{"compound": "nitrogen interstitial near the heterointerface of an amorphous HfO2 film on amorphous InGaZn4O7", "system": "0.6 Å into the amorphous HfO2 from interface 2, bonded to 3 O at charge +5, bonded to 1 Hf + 1 In + 1 O + 1 Zn at charge -1", "method": "HISS", "remark": "one site in one model; includes a wider rearrangement of the stack; the defect moves or rebonds away from this site; not converged with the cell's size; its depth differs with its charge; the same calculation in HSE06 missed its lab check", "transition level above valence band of amorphous InGaZn4O7 (+2/-1) [eV]": 3.00}
{"compound": "indium interstitial near the heterointerface of an amorphous Al2O3 film on amorphous InGaZn4O7", "system": "1.6 Å into the amorphous InGaZn4O7 from interface 2, bonded to 5 O at charge +3, bonded to 4 O + 1 Zn at charge +1", "method": "HSE", "remark": "one site in one model; one charge is only metastable; the glass itself may hold the carrier; includes a wider rearrangement of the stack; the defect moves or rebonds away from this site; not converged with the cell's size; its depth differs with its charge; this method missed its lab check", "transition level above valence band of amorphous InGaZn4O7 (+3/+2) [eV]": 2.87, "transition level below conduction band of amorphous InGaZn4O7 (+3/+2) [eV]": -0.40, "transition level above valence band of amorphous Al2O3 (+3/+2) [eV]": 3.02, "transition level below conduction band of amorphous Al2O3 (+3/+2) [eV]": 2.42, "transition level above valence band of amorphous InGaZn4O7 (+3/+1) [eV]": 2.55, "transition level below conduction band of amorphous InGaZn4O7 (+3/+1) [eV]": -0.07}